Calculations on the ligand transfer F* + CH3COOH → CH3COO* + HF, which hands CH3COO to a top Si atom (originally bonded to 3 O and 1 F) on (101) surface of α-cristobalite SiO<sub>2</sub> with 4.9 F/nm² (1.63 nm² cell) with r2SCAN+rVV10 (remark: this method missed its lab check on barriers) yield an intrinsic activation energy (relative to the adsorbed reactant) of 0.97 eV, a saddle-point energy relative to the separated reactants of 0.43 eV, a reverse reaction barrier with the products still adsorbed of 0.50 eV and an overall activation barrier including product desorption (maximum energy increase from any state to a subsequent one) of 1.04 eV. Calculations on an O atom (bonded to 3 Ga; 2.92 Å from the defect) at interstitial H (charge -1; as H on metal; nearest metals Ga at 1.7 Å, Zn at 1.7 Å, Ga at 3.0 Å, Ga at 3.1 Å and Ga at 3.2 Å) in non-crystalline Ga-Zn oxide of metal composition Ga:Zn = 5:1 with LAK on r2SCAN geometries (remark: such values missed their lab check; a learned potential made the glass; usually not the lowest form at this charge; includes a lasting rearrangement of the glass) yield a ¹⁷O quadrupole coupling constant (C_Q) of 5.24 MHz. With ωB97M-V/C-PCM//B3LYP-D4, we obtain for HF + AlCl2(PH2)(H2O) → PH3 + AlFCl2(H2O) (in water) (in pure water, 1 M undissociated molecules, continuum solvation only) (remark: checked against only a few measurements) a ΔG at 25 °C of -141.1 kJ mol⁻¹. Calculations on P42/nmc-phase HfO<sub>2</sub> containing La on 12.5% of cation sites and compensating vacancies on 3.12% of O sites, with the dopants filling one adjacent cation plane after another normal to the polar phase's a axis (stress-free, Hf28La4O62 cell) with DFT (PBEsol) (remark: not checked against measurements; the tetragonal cell is distorted, and is tetragonal only on average) yield a smallest pseudocubic lattice constant of 5.114 Å, an intermediate pseudocubic lattice constant of 5.157 Å and a long-axis lattice parameter of the pseudocubic cell of 5.169 Å. With LAK with a full core hole on r2SCAN geometries, we obtain for an O atom (neighbours Ga at 1.85 Å (which has 4 O), Ga at 1.89 Å (4 O), Ga at 2.05 Å (5 O); 2.8 Å from the defect) at an O vacancy (charge +2; the missing O was bonded to 1 In and 2 Ga; nearest metals In at 2.1 Å, Ga at 2.2 Å, Ga at 2.4 Å, Ga at 3.0 Å and Ga at 3.7 Å) in amorphous In-Ga oxide (In:Ga = 1:2) (remark: such values missed their lab check; a learned potential made the glass; includes a lasting rearrangement of the glass) a change in oxygen K-edge X-ray absorption onset energy from that of the same atom without the defect of 0.43 eV and a shift in the center of gravity of the O K-edge absorption relative to the same atom without the defect of 0.12 eV. With ωB97X-D3(BJ), we obtain for the transition state of the gas-phase ligand exchange Sn(N(CH3)2)4 + Al(CH3)3 → Sn(N(CH3)2)3(CH3) + Al(N(CH3)2)(CH3)2 (singlet path) a r_Sn–N (breaking bond) of 2.66 Å, a Sn-N Mayer bond order (breaking bond) of 0.20, a r_Al–C (breaking bond) of 2.46 Å, an Al-C Mayer bond order (breaking bond) of 0.24, a bond-forming Sn···C distance of 2.17 Å and a Mayer bond order of the forming Sn-C bond of 0.95. With DFT (r2SCAN), we obtain for Cu at the coincidence-site interface formed by joining Ir(111) to Ti(0001) (most stable site, one solute atom per 1.02 nm², matched at 16:13 surface cells, rotated by 13.9°, Ti strained by 2.7% and 2.7%) (remark: an idealized interface, with no sites tried inside the Ti; the interface's composition is only metastable; a lower structure may exist) a distance between the copper solute and its closest iridium neighbor of 2.64 Å, a net atomic charge of the Cu solute (Bader) of 0.37 e, a m<sub>Hirshfeld</sub> of the Cu solute of 0.00 Bohr magnetons and a Voronoi cell volume of the Cu solute of 14.0 Å3. With DFT (r2SCAN), we obtain for platinum incorporated on the aluminum sublattice in monoclinic YAl<sub>3</sub>N<sub>4</sub> [Cm] (an ordered alloy, on the 2a site with 4 N neighbours at a mean 1.95 Å) a QTAIM charge of the Pt atom with the defect in the +3 charge state of 0.49 e, a QTAIM charge of the Pt atom with the defect in the +2 charge state of 0.27 e, a QTAIM charge of the Pt atom with the defect in the 0 charge state of 0.52 e, a QTAIM charge of the Pt atom with the defect in the -1 charge state of 0.19 e, a QTAIM charge of the Pt atom with the defect in the -2 charge state of -0.16 e and a QTAIM charge of the Pt atom with the defect in the -3 charge state of -0.66 e. With PBEsol ΔSCF on r2SCAN+rVV10 geometries, we obtain for a surface Al atom (bonded to 5 O; 2.5 Å below the adsorbate-free surface's top heavy atom) beside intact adsorbed RuCp2 on bare amorphous Al2O3 (coverage 0.90 per nm²) (remark: its lab check passed, but had no case like this; one small patch, and a learned potential made the glass; its calibration, in a metal, may not carry over; a bond of the surface opens) a BE(Al 2p3/2) relative to E<sub>vac</sub> of the surface prior to adsorption (single-line experimental calibration) of 79.93 eV. With DFT (r2SCAN), we obtain for a Zn atom (bonded to 4 O; 3.72 Å from the defect) at interstitial H (charge -1; as a hydroxyl; nearest metals Zn at 2.3 Å, Zn at 2.5 Å, Ga at 2.6 Å, Ga at 2.6 Å and Zn at 2.7 Å) in non-crystalline In–Ga–Zn oxide with [In]:[Ga]:[Zn] = 1:3:6 (remark: such values missed their lab check; a learned potential made the glass; it may ionize in a larger cell; metals trap two of the electrons, and in HSE06 such forms are almost never as stable as charge +1) a ⁶⁷Zn NQCC (C_Q) of 18.2 MHz and a η<sub>Q</sub> of 0.62. Calculations on a near-interface O_3≡Si• defect in the nitrided SiO<sub>2</sub>/Si-strained Si<sub>0.75</sub>Ge<sub>0.25</sub>(110) stack (6.1 Å into the amorphous SiO2 from interface 1, total charge 0, reaction: Si• + H2O → Si-OH + H) with LC-ωPBE (remark: one path at one site in one model; the bonds that change differ from those named; only one step of a longer route, starting from an intermediate; not checked against measurements) yield a TS energy referenced to the separated reactants, neutral dangling bond and gas-phase H<sub>2</sub>O of 0.61 eV. With HSE06 on r2SCAN geometries, we obtain for a Zn atom (bonded to 4 O; 3.33 Å from the defect) at an O vacancy with one H 2.0 Å away (charge -1; as H on metal; the missing O was bonded to 3 In and 1 Zn; the metals nearest to the vacant site are Zn at 1.5 Å, In at 2.0 Å, In at 2.3 Å, In at 2.8 Å and In at 3.0 Å) in non-crystalline In-Zn oxide of metal composition In:Zn = 1:1 (remark: such values missed their lab check; a learned potential made the glass; it may ionize in a larger cell; metals trap two of the electrons, and in HSE06 such forms are almost never as stable as charge +1) a ⁶⁷Zn NQCC (C_Q) of -17.6 MHz. Calculations on a surface Ga atom (bonded to 3 O, and to N of the adsorbate; 1.0 Å below the adsorbate-free surface's top heavy atom) beside reacted Zr(NEtMe)4 (turned into C12H33N4Zr (with H from the slab, on Ga and O)) on a-InGaZnO<sub>4</sub> with OH coverage of 6.9 nm⁻² (coverage 0.43 per nm²) with PBEsol ΔSCF on r2SCAN+rVV10 geometries (remark: its lab check passed, but had no case like this; one small patch, and a learned potential made the glass; the surface is metastable, as it has a lower form; its calibration, in a metal, may not carry over; other products may be lower) yield a BE(Ga 2p3/2) relative to E<sub>vac</sub> of the surface prior to adsorption (single-line experimental calibration) of 1121.61 eV. Calculations on gaseous Ni(OH)(hfac)⁺ (doublet, cation of: (hexafluoroacetylacetonato)(hydroxo)nickel) with B2GP-PLYP-D3(BJ)//ωB97X-D3(BJ) (remark: a ground state's spin is unsure) yield a quartet–doublet electronic energy gap (E<sub>Q</sub> − E<sub>D</sub>) of 0.04 eV. With DD-PBE0 on HSE06 geometries, we obtain for the complex formed by nickel in an interstitial position and substitutional zinc in Si (charge 0, spin 1, about C3v symmetry, nucleus: Si with 3 Si at 2.34 to 2.36 Å, 1 Ni at 2.49 Å and 1 Zn at 2.51 Å, 2.49 Å from the atom with the most spin, mean of 3 alike) (remark: the ground state is unsure; the isotropic part lacks core polarization) a ²⁹Si a<sub>iso</sub> of -37.2 MHz and a b(²⁹Si) (A∥ = a + 2b) of -10.1 MHz. With r2SCAN with HSE06 band edges, we obtain for N on O's site in B-Nb2O5 [C2/c] (on the 8f site with 2 Nb neighbours at a mean 1.94 Å, in the growth that favours it most, with chemical potentials relative to the elements of -1.03 eV for N and -3.19 eV for O) (remark: an unsure finite-size correction; not checked against measurements) an E<sub>form</sub> at the VBM (q = +7) of -10.95 eV. Calculations on the reaction PtF6* → PtF5* + F* on Si-terminated PtSi(011) (axes b < a < c) precovered with 5.1 F per nm² (1.58 nm² cell) with rev-vdW-DF2 (remark: this method missed its lab check on clean surfaces' barriers; the barrier may be too high, as the path starts above the reactants' lowest state; the surface itself rearranges; the layer rearranges into a higher form than its reference, and a lower one may exist; a lower path, on which other bonds change too, may exist; further bonds break past the saddle) yield a ΔE<sub>a</sub>,app (covered − clean), with gas-phase reference states of 2.85 eV. With r2SCAN-D4//ωB97X-D3(BJ), we obtain for the reactant complex of the gas-phase oxidative addition Ru(acac)2(CO) + N2H4 → Ru(acac)2(NH2)2(CO) (singlet; acac: acetylacetonate) (remark: not checked against measurements) a ΔH(298 K) relative to separated reactants of -143.7 kJ mol⁻¹. With HSE06-D3(BJ)//r2SCAN+rVV10 with a ωB97M-V cluster correction, we obtain for the etch step I(g) → I (on the site's own Ge), with none of the surface's bonds parted (the first reaction of I• near the Ge-Ge back bond of (*Ge)3GeI) on Ge(111), with one H on each top Ge atom (1.25 nm² cell) (remark: not checked against measurements; without the halogen atom's spin-orbit coupling) an adsorption energy before reaction (negative if bound) of -0.41 eV. With PBEsol on HSE06 geometries, we obtain for the complex formed by zirconium incorporated on the hafnium sublattice and tungsten incorporated on the hafnium sublattice in monoclinic HfO<sub>2</sub> [P2<sub>1</sub>/c] (charge 0, spin 1, about C1 symmetry, nucleus: Zr with 7 O at 2.04 to 2.27 Å, part of the defect, 3.91 Å from the atom with the most spin) (remark: hardly checked against measurements for such a metal; the isotropic part lacks core polarization) a ⁹¹Zr dipolar hyperfine term T (A∥ = a<sub>iso</sub> + 2T) of 0.54 MHz. Calculations on manganese diffusion via vacancies in cubic OsAl [Pm-3m] (on Al's site, paired with a vacancy of Al) with DFT (r2SCAN) yield a net Bader charge of the Mn atom in the transition state of -0.05 e, a transition-state manganese magnetic moment of 3.18 Bohr magnetons, a V<sub>rel</sub> (saddle point) of 3.4 Å3, a minimum Mn-Al distance at the transition state of 2.39 Å and a minimum Mn-Os distance at the transition state of 2.62 Å. Calculations on tetragonal P42/nmc HfO<sub>2</sub> co-doped with La on 3.12% of cation sites and H on 1.56% of anion sites (stress-free, one quasi-random Hf31LaO63H cell) with r2SCAN+rVV10 (remark: the tetragonal cell is distorted, and is tetragonal only on average) yield an effective coordination number of H of 2.6 and a mean H bond length of 2.101 Å. Calculations on gaseous AsCl2(OEt) (name: dichloro(ethoxy)arsine) with binary-encounter-Bethe (BEB) theory on G0W0 levels//ωB97X-D3(BJ) (remark: not checked against measurements) yield a total EI cross section (12 eV) of 0.290 Å², a total EI cross section (15 eV) of 2.26 Å², a total EI cross section (20 eV) of 6.34 Å², a total EI cross section (30 eV) of 12.1 Å², a total EI cross section (50 eV) of 16.8 Å² and a total EI cross section (70 eV) of 17.8 Å². Calculations on a Zn atom (bonded to 4 O; 3.29 Å from the defect) at two interstitial H from a split H2 (charge 0; as one H on metal and a hydroxyl; the metals nearest to either H are Zn at 1.6 Å, In at 2.7 Å, In at 2.8 Å, Zn at 2.8 Å and In at 3.1 Å) in non-crystalline In–Ga–Zn oxide with [In]:[Ga]:[Zn] = 2:1:2 with HSE06 on r2SCAN geometries (remark: such values missed their lab check; a learned potential made the glass) yield a ⁶⁷Zn NQCC (C_Q) of -19.9 MHz. With ωB97M-V/SMD//B3LYP-D4 with no outer waters, we obtain for the aqueous conversion of [Ce(C3H3O4)(H2O)7]³⁺ (tricapped trigonal prismatic, singlet, ligand bound by 2 carboxyl O, protonated at carboxyl O) to [Ce(C3H3O4)(H2O)8]³⁺ (tricapped trigonal prismatic, singlet, ligand bound by 1 carboxyl O, protonated at carboxyl O) (balanced by liquid water; ligand, in any protonation state: malonate) (remark: not checked against measurements) a ΔG⦵ at 25 °C of 6.0 kJ mol⁻¹. With HSE06 on r2SCAN geometries, we obtain for a Ga atom (bonded to 4 O; 3.90 Å from the defect) at interstitial H (charge -1; as a hydroxyl; nearest metals In at 2.6 Å, Ga at 2.8 Å, In at 2.9 Å, Ga at 3.0 Å and In at 3.1 Å) in non-crystalline In–Ga–Zn oxide with [In]:[Ga]:[Zn] = 2:3:1 (remark: such values missed their lab check; a learned potential made the glass; metals trap two of the electrons, and in HSE06 such forms are almost never as stable as charge +1; includes a lasting rearrangement of the glass) a ⁷¹Ga NMR quadrupolar coupling parameter C_Q of 14.7 MHz. Calculations on V_O near an interface of Hf<sub>0.5</sub>Zr<sub>0.5</sub>O<sub>2</sub>/SiO<sub>2</sub>/Si(001) (2.1 Å into the amorphous SiO2 from interface 2, the first interface of SiO2 with Hf0.5Zr0.5O2, at a site bonded to 2 Si) with hybrid DFT (HSE06) (remark: one site in one model; this method missed its lab check) yield an isotropic Si-29 hyperfine coupling constant of the atom with the largest spin density, charge state +1 of -1049.3 MHz. Calculations on the complex formed by phosphorus incorporated on the silicon sublattice and aluminum incorporated on the silicon sublattice in sinoite (Si<sub>2</sub>N<sub>2</sub>O) (charge +1, spin 1/2, about C1 symmetry, nucleus: O with 2 Si at 1.62 Å, 2.68 Å from the atom with the most spin) with r2SCAN on HSE06 geometries (remark: in a test radical the isotropic part was over 25% off the all-electron value) yield an isotropic hyperfine parameter a for ¹⁷O of -5.17 MHz and an A<sub>dip</sub>(¹⁷O) (A∥ = A<sub>iso</sub> + 2A_dip) of -5.40 MHz. With DFT (PBEsol), we obtain for cubic BP [F-43m] (in shear on (111) along [11-2], other stresses relaxed) a true stress in shear at 1.4% strain of 2.04 GPa, a true stress in shear at 3.5% strain of 4.95 GPa, a true stress in shear at 7% strain of 9.45 GPa, a true stress in shear at 10.5% strain of 13.3 GPa, a true stress in shear at 14% strain of 16.2 GPa and a true stress in shear at 17.5% strain of 18.5 GPa. With LAK on r2SCAN geometries, we obtain for a Zn atom (bonded to 4 O; 2.86 Å from the defect) at interstitial H (charge -1; as H on metal; nearest metals Ga at 1.6 Å, Zn at 2.9 Å, Zn at 3.1 Å, Ga at 3.2 Å and Zn at 3.4 Å) in non-crystalline Ga-Zn oxide of metal composition Ga:Zn = 1:2 (remark: such values missed their lab check; a learned potential made the glass; usually not the lowest form at this charge) a ⁶⁷Zn NQCC (C_Q) of 23.0 MHz. With DFT (r2SCAN), we obtain for interstitial H at the B20 CoSi(001)/Ti-terminated TiN(111) interface (most stable interstitial site, one solute atom per 1.15 nm², matched at 6:15 surface cells, rotated by 0°, TiN strained by 1.5% and -2.4%) (remark: not checked against measurements; an idealized interface, with no sites tried inside the TiN; r2SCAN probably overstates its magnetism; the host has moments that may be an artifact; the interface was relaxed in a higher electronic state) a segregation energy from the CoSi lattice interior, interstitial reference site (negative = stable segregation) of -1.20 eV. With optB88-vdW//rev-vdW-DF2, we obtain for Ni(CH<sub>2</sub>CHCH<sub>2</sub>)<sub>2</sub> adsorbed on (110)-oriented, Al/Ni-terminated NiAl after predeposition of 12.8 Al atoms per nm² (0.94 nm² cell) (remark: the same calculation in rev-vdW-DF2 missed its lab check on clean surfaces; the surface itself rearranges) a chemisorption or physisorption energy (negative if bound) of -2.09 eV.